Computed values

formula & system & theory & saddle-point distance R(Si···O) of the bond formed in the reaction [angstrom] & saddle-point distance R(H···O) of the bond formed in the reaction [angstrom] & saddle-point distance R(H···N) of the bond formed in the reaction [angstrom] & transition-state O-H bond length, shorter of the two bonds broken [angstrom] & transition-state O-H bond length, longer of the two bonds broken [angstrom] & TS bond length of the scissile Si-N bond [angstrom] \\
\hline
(101) surface of α-cristobalite SiO$_{2}$ with 4.9 Q³ silanols per nm² & reaction O-Si(NCO)3* + H2O → O-Si(NCO)2(OH)* + HNCO (co-reactant's ligand exchange; following O-H* + Si(NCO)4 → O-Si(NCO)3* + HNCO; the grafted Si is bonded to one O of the surface), 1.63 nm² cell & r2SCAN+rVV10 & 1.69 & 1.09 & 1.44 & 1.09 & 1.38 & 1.95 \\